1. WTa3HfC5(110) (space group No. 107), d_slab = 8.9 Å: PET-OMat-S (machine-learned potential) specific surface energy 1.04 J m-2
2. Hf2MoIn (space group P4/mmm), (110) surface, 4.8 Å film: PET-OMAD-S (machine-learned potential) specific surface energy 1.76 J m-2
3. ScNb2B6 (space group P6/mmm), (10-10) surface, 9.3 Å film: r²SCAN+D3(BJ) specific surface energy 4.15 J m-2
4. Sn6AuPdSb2(100) (space group No. 5), d_slab = 5.8 Å: r²SCAN+SOC (remark: doubtful: it includes the strain energy of another functional's geometry) specific surface energy 0.36 J m-2
5. BiIn3Se(100) (space group No. 11), d_slab = 13.0 Å: GGA-PBEsol specific surface energy 0.44 J m-2
6. TaSr2N3(001) (space group No. 15), d_slab = 6.2 Å: HSE specific surface energy 0.92 J m-2
7. Sc2Pd2Ag (space group P4/mbm), (100) surface, 7.3 Å film: PET-OMAD-S (machine-learned potential) specific surface energy 1.51 J m-2
8. AlCu4Ag2(11-20) (space group No. 160), d_slab = 4.1 Å: EAM (force field) specific surface energy 1.42 J m-2
9. dinickel silicide (Ni2Si) (space group No. 225), (111) face, d_slab = 9.1 Å: HSE (remark: doubtful: it includes the strain energy of another functional's geometry) specific surface energy 1.28 J m-2
10. AlCu3Ni4(100) (space group No. 139), d_slab = 3.6 Å: HSE12s (remark: doubtful: it includes the strain energy of another functional's geometry) specific surface energy 1.79 J m-2
11. ordered RuGe0.5Si0.5(110) (space group No. 225), d_slab = 6.3 Å: PET-OMat-S (machine-learned potential) specific surface energy 1.34 J m-2
12. pyrite-type GeN2 (space group Pa-3), (110) surface, 9.9 Å film: r²SCAN specific surface energy 2.71 J m-2
13. CoRh8(001) (space group No. 139), d_slab = 7.5 Å: HSE (remark: not the ground state; doubtful: it includes the strain energy of another functional's geometry) specific surface energy 2.21 J m-2
14. ordered InP0.8As0.2(11-20) (space group No. 166), d_slab = 5.8 Å: HISS (remark: doubtful: it includes the strain energy of another functional's geometry) specific surface energy 0.85 J m-2
15. Pd2CuIn4 (space group R-3m), (10-11) surface, 10.9 Å film: HSEsol (remark: doubtful: it includes the strain energy of another functional's geometry) specific surface energy 0.79 J m-2
16. Sc3As2S (space group Immm), (010) surface, 10.7 Å film: GGA-PBEsol specific surface energy 0.71 J m-2